Simulation summary

At the r2SCAN+U level, Mn₃Nb(PO₄)₆ (R3, rhombohedral) shows a net magnetization of 0.1 μ_B/atom.

According to r2SCAN+rVV10 shifted to the HSE06 gap, BaSr₂CaSb₂O (I4mm, tetragonal) has a n(E ⊥ c) at 589 nm of 3.20 and a n (E ∥ c, λ = 589 nm) of 3.19.

According to r2SCAN shifted to the HSE06 gap, 4H-ZnS has a direct absorption onset at α = 1 μm⁻¹ of 3.44 eV, a theoretical absorption onset energy minus bandgap of 0.03 eV, a direct absorption onset at α = 10 μm⁻¹ of 4.69 eV, a direct-transition absorption coefficient α(589 nm) of 0.00 per μm and an ideal solar cell efficiency η (thickness L = 0.5 μm, direct absorption) of 1.5 %.

According to r2SCAN+rVV10, BaGa2As2 (P2/m) has an electron DOS mass m_de of 0.61 m₀, a N_c at 300 K of 1.2e+19 cm^-3, an energy difference between the first and second conduction bands of 0.09 eV, an effective mass of a hole (m*_h) of 0.22 m₀, an effective hole mass for density of states calculations of 0.26 m₀ and a 300 K effective density of valence-band states N_V of 3.3e+18 cm^-3.

At the r²SCAN level, TaCo₅Ga₄ (P4/mmm, tetragonal) shows a tantalum 5d occupation number per atom of 4.1, an occupied Ta 5d band center relative to the Fermi level of -2.81 eV, a cobalt 3d occupation number per atom of 7.9, an occupied Co 3d band center relative to the Fermi level of -2.06 eV, a gallium 4s occupation number per atom of 1.1 and an occupied Ga 4s band center relative to the Fermi level of -7.73 eV.

According to r2SCAN+rVV10, Na₄LiPa₃Te₈ (R3̄m, rhombohedral) has a Pa spin moment magnitude (with SOC) of 1.10 μ_B and a net spin moment μ_S from a spin-orbit calculation of 3.76 μB per formula unit.

According to r2SCAN+rVV10 shifted to the HSE06 gap, C14H16O (P-1) has a direct absorption onset at α = 1 μm⁻¹ of 4.72 eV, a theoretical absorption onset energy minus bandgap of 0.36 eV, a direct absorption onset at α = 10 μm⁻¹ of 4.87 eV, a direct-transition absorption coefficient α(589 nm) of 0.00 per μm and an ideal solar cell efficiency η (thickness L = 0.5 μm, direct absorption) of 0.0 %.

At the r2SCAN+U level, MgTiO(BO₃) (P2₁/c, monoclinic) shows a CBM effective mass of 5.50 m₀.